Calculated properties

crystal & symmetry & system & theory & remark & D(E) averaged from about 0.4 eV below to about 0.4 eV above E_F [states/eV per atom] \\
\hline
HfNb₅N₆ & P-6m2 & - & WC & - & 0.242 \\
TiNb₂TaC₄ & P2/m & hafnium on the niobium site (site 1 of 2), with 25% hafnium & DFT-r2SCAN & - & 0.303 \\
Au₃CuNi₂Sn₂ & Amm2 & zinc on the copper site, 1 out of 4 & DFT-PBEsol & - & 0.484 \\
Hf₃MoW₂N₆ & P-62m & - & rSCAN & - & 0.350 \\
In2NAs & P3m1 & - & PBE+D3 & - & 0.179 \\
TiIrO₄ & Cmmm & neutral missing oxygen atom (next to 2 Ir and 1 Ti), 24 atoms/cell & DFT-r2SCAN & - & 0.410 \\
Cs2NbF6 & P-3m1 & neutral Cs vacancy, 27-atom cell & DFT-PBE & doubtful & 0.461 \\
Cu₂S & I4₁/amd & chlorine on the sulfur site, +0.75% (001) epitaxial strain, dopant fraction 1/8 & DFT-PBEsol & - & 0.137 \\